Calculated properties

We ran HSE06 ΔSCF on r2SCAN geometries on a Zn atom (with a share of the trapped electrons; neighbours O at 2.01, 2.07 and 2.07 Å; nearest metal Ga at 2.40 Å; 1.41 Å from the defect) at an O vacancy holding one H (charge -1; as H on metal; the missing O was bonded to 2 In and 1 Zn; nearest metals Zn at 1.4 Å, Ga at 1.5 Å, In at 2.4 Å, Zn at 2.9 Å and Zn at 3.5 Å) in amorphous InGaZnO4 (cooled at 3 K/ps) (remark: not checked against measurements; a learned potential made the glass; metals trap two of the electrons, and in HSE06 such forms are almost never as stable as charge +1; without the cell's charged background, about 0.2 eV higher per unit of positive charge) and found that its core-electron binding energy shift ΔCEBE of Zn 2p from the Zn mean in the defect-free film is 0.03 eV.